Calculated properties

At the MACE-MPA-0 (machine-learned potential) level, Sr$_2$TiRuO$_6$ (Fm$\bar{3}$m, no. 225) shows an elastic Debye temperature of 503.4 K. At the PET-OMat-S (machine-learned potential) level, CdZn3STe3 (Amm2) shows an elastic Debye temperature of 214.7 K. According to PET-OMat-S (machine-learned potential), ordered ZnTe$_{0.25}$S$_{0.75}$ (P6$_3$mc, no. 186) has an elastic Debye temperature of 293.4 K. At the optB88-vdW level, SrMg5P4 (P-3m1) shows an elastic Debye temperature of 438.7 K. According to PBEsol, Hf$_2$TiRh (P4/mmm, no. 123) has an elastic Debye temperature of 280.7 K. At the PBEsol level, InVSe$_2$ (P$\bar{6}$m2, no. 187) shows an elastic Debye temperature of 246.4 K. According to MACE-MPA-0 (machine-learned potential), MnCo$_2$Ni$_2$ (C2/m, no. 12) has an elastic Debye temperature of 488.9 K. According to r2SCAN, Ti$_2$MoGa (P4/mmm, no. 123) has an elastic Debye temperature of 395.4 K. At the PBEsol level, TaTi3Si2Ge2 (Pmmm) shows an elastic Debye temperature of 377.4 K. At the MACE-MPA-0 (machine-learned potential) level, GaAlBP3 (Imm2) shows an elastic Debye temperature of 468.4 K. At the LDA level, SrCaHgF$_6$ (Imm2, no. 44) shows an elastic Debye temperature of 335.1 K. At the HSE06 level, Al2Se2Te (Immm) shows an elastic Debye temperature of 317.6 K. At the MACE-MPA-0+D3(BJ) (machine-learned potential) level, LiAgTaNbO$_6$ (R3, no. 146) shows an elastic Debye temperature of 432.6 K. According to PBEsol, ZrTi$_2$TaN$_4$ (P2/m, no. 10) has an elastic Debye temperature of 695.1 K. At the PBEsol level, Ti$_3$Ir$_2$AgGaAl$_2$ (Amm2, no. 38) shows an elastic Debye temperature of 407.6 K. According to PBEsol, VRh$_2$Ga (P4/mmm, no. 123) has an elastic Debye temperature of 456.4 K.